Calculated properties

A boron atom occupying an indium lattice site (BIn) in indium gallium zinc oxide [#160] (ordered model, charge +3, 1 unpaired electron, B relaxed off the site, no free-carrier scattering, 1e20 defects/cm³) was studied in PBEsol (partly with r2SCAN force constants) + T-matrix and Boltzmann transport (remark: the same calculation in r2SCAN missed its lab check on dopants that give free carriers; the defect's scattering is probably a little low; leaves out scattering by the defect's spin or reorientation; the real, disordered material conducts heat much less well), where its mean phonon-defect scattering rate τ⁻¹ at 0.5 THz from the force-constant perturbation VK alone equals 0.27 ns⁻¹, its mean phonon-defect scattering rate τ⁻¹ at 1 THz from the force-constant perturbation VK alone equals 4.6 ns⁻¹, its mean phonon-defect scattering rate τ⁻¹ at 1.5 THz from the force-constant perturbation VK alone equals 25 ns⁻¹, its mean phonon-defect scattering rate τ⁻¹ at 2 THz from the force-constant perturbation VK alone equals 120 ns⁻¹, its mean phonon-defect scattering rate τ⁻¹ at 3 THz from the force-constant perturbation VK alone equals 130 ns⁻¹ and its mean phonon-defect scattering rate τ⁻¹ at 4 THz from the force-constant perturbation VK alone equals 140 ns⁻¹.
Within r2SCAN + T-matrix and Boltzmann transport, a gallium atom occupying a carbon lattice site (GaC) in zinc-blende silicon carbide (charge +1, 2 unpaired electrons, no free-carrier scattering, 1e20 defects/cm³) (remark: this method missed its lab check on dopants that give free carriers; the defect's scattering is probably a little low; leaves out scattering by the defect's spin or reorientation; rough, as its electronic state depends on the k-points) is found to have a mean phonon-defect scattering rate τ⁻¹ at 2 THz from the force-constant perturbation VK alone of 1.2 ns⁻¹, a mean phonon-defect scattering rate τ⁻¹ at 3 THz from the force-constant perturbation VK alone of 9.2 ns⁻¹, a mean phonon-defect scattering rate τ⁻¹ at 4 THz from the force-constant perturbation VK alone of 60 ns⁻¹, a mean phonon-defect scattering rate τ⁻¹ at 6 THz from the force-constant perturbation VK alone of 280 ns⁻¹, a mean phonon-defect scattering rate τ⁻¹ at 8 THz from the force-constant perturbation VK alone of 250 ns⁻¹ and a mean phonon-defect scattering rate τ⁻¹ at 12 THz from the force-constant perturbation VK alone of 130 ns⁻¹.